DFT results

B$_2$CaO$_4$ (Pbcn) | DFT-HSE06 | theoretical bandgap energy 7.15 eV
ordered Mg$_{0.5}$Cd$_{0.5}$SnO$_3$ (R3) | DFT-HSE06 | theoretical bandgap energy 3.54 eV